DFT results

C₆H₃ClF₅N (P1̄, no. 2) by r²SCAN+rVV10 -> calculated least direct gap 4.07 eV
LuYO2(O2) (Cm) by HSE06 hybrid DFT -> calculated least direct gap 5.94 eV, calculated band gap with spin-orbit coupling 5.80 eV